Crystal; Case; Theory; Remark; Adsorption energy (negative if bound) [eV]
bis(hexafluoroacetylacetonato)copper adsorbed on α-cristobalite SiO2(101) with 4.9 single silanols per nm²; coverage 0.61 per nm², intact; RPBE-D3//r2SCAN+rVV10; the same calculation in r2SCAN+rVV10 missed its lab check; -0.87